First-principles data

Calculations on HfTaNb₂N₄ (P2/m, monoclinic) (at 2.5 GPa) with revPBE yield a density of states within about 0.2 eV of the Fermi energy of 0.372 states/eV per atom.
With DFT (PBEsol), we obtain for VSi (Amm2, orthorhombic) (+0.5% axial strain in the [001] direction) a density of states within about 0.2 eV of the Fermi energy of 0.555 states/eV per atom and an average band velocity magnitude at EF of 4.455 10⁵ m/s.
With LAK, we obtain for SnZnO₂ (P4̄m2, tetragonal) a density of states within about 0.2 eV of the Fermi energy of 0.026 states/eV per atom.
With DFT (PBEsol), we obtain for FeCo₂Sn₃ (Cmmm, orthorhombic) a density of states within about 0.2 eV of the Fermi energy of 1.043 states/eV per atom, a spin polarisation in the vicinity of the Fermi level of -59.55 % and a maximum local spin moment of 1.414 μB.
With PBE+D3(BJ)+SOC, we obtain for HgPb (P6̄m2, hexagonal) a density of states within about 0.2 eV of the Fermi energy of 0.382 states/eV per atom.
Calculations on Cu₇In₃ (C2, monoclinic) with DFT (PBE) yield a density of states within about 0.2 eV of the Fermi energy of 0.265 states/eV per atom.
Calculations on CuSb₂Au (Cmmm, orthorhombic) with LDA (VWN) yield a density of states within about 0.2 eV of the Fermi energy of 0.396 states/eV per atom.
With DFT-LDA, we obtain for Ti₄Al₂CN (P3̄m1, trigonal) a density of states within about 0.2 eV of the Fermi energy of 0.436 states/eV per atom.
With r2SCAN meta-GGA, we obtain for C15 CaPt2 (Fd-3m) a density of states within about 0.2 eV of the Fermi energy of 0.652 states/eV per atom and a melting temperature Tm of 2147 K.
Calculations on Zn2InPO2 (I4/mmm) with DFT (PBEsol) yield a density of states within about 0.2 eV of the Fermi energy of 0.131 states/eV per atom.
With DFT (PBE), we obtain for manganese sulfide (P6₃/mmc, hexagonal) (remark: doubtful) a density of states within about 0.2 eV of the Fermi energy of 0.066 states/eV per atom.
With DFT (PBEsol), we obtain for TaZrTi₂Si₄ (Pm, monoclinic) a density of states within about 0.2 eV of the Fermi energy of 0.449 states/eV per atom.
Calculations on CdI2-type platinum diselenide (-1.5% (0001) biaxial strain) with DFT-LDA yield a density of states within about 0.2 eV of the Fermi energy of 0.258 states/eV per atom.
With LAK, we obtain for Sr₂CdInBi₄ (I4̄m2, tetragonal) a density of states within about 0.2 eV of the Fermi energy of 0.270 states/eV per atom.
Calculations on elpasolite-type Cs₂KAgF₆ with WC yield a density of states within about 0.2 eV of the Fermi energy of 1.034 states/eV per atom.
Calculations on CoAg₂Al₅ (P3̄m1, trigonal) with MS2 yield a density of states within about 0.2 eV of the Fermi energy of 0.388 states/eV per atom, a spin polarisation in the vicinity of the Fermi level of -16.06 % and a maximum local spin moment of 1.119 μB.
Calculations on MnCo₄Ni₃ (P4̄m2, tetragonal) with DFT (PBEsol) yield a density of states within about 0.2 eV of the Fermi energy of 0.906 states/eV per atom, a spin polarisation in the vicinity of the Fermi level of -38.93 % and a maximum local spin moment of 2.979 μB.
Calculations on platinum dibismuthide (P3̄m1, trigonal) (P3̄m1 before relaxation) with DFT (PBE) yield a density of states within about 0.2 eV of the Fermi energy of 0.631 states/eV per atom and a total-energy difference E − E_Pa3̄ of 23.93 meV per atom.
With PW91, we obtain for CaMgTa2N4 (I-4m2) a density of states within about 0.2 eV of the Fermi energy of 0.283 states/eV per atom.
With r2SCAN meta-GGA, we obtain for KCu₄Se₃ (P4/mmm, tetragonal) (+2.4% axial strain in the [100] direction) a density of states within about 0.2 eV of the Fermi energy of 0.430 states/eV per atom, an E_strain of 1.731 meV per atom and a uniaxial stress σ (positive in tension) of 1.211 GPa.
Calculations on SnGe₂Si₅ (P3m1, trigonal) (+1.6% equibiaxial strain in (0001), other strain components zero) with rev-vdW-DF2 yield a density of states within about 0.2 eV of the Fermi energy of 0.113 states/eV per atom.
With LAK, we obtain for MgYAuCd (F-43m) a density of states within about 0.2 eV of the Fermi energy of 0.453 states/eV per atom and an average band velocity magnitude at EF of 6.765 10⁵ m/s.
With WC, we obtain for Au₂CuInSn₄ (P2/m, monoclinic) (+0.75% axial strain in the [100] direction) a density of states within about 0.2 eV of the Fermi energy of 0.428 states/eV per atom.
Calculations on SnSi₃CGe₃ (Amm2, orthorhombic) with PW91+SOC yield a density of states within about 0.2 eV of the Fermi energy of 0.240 states/eV per atom.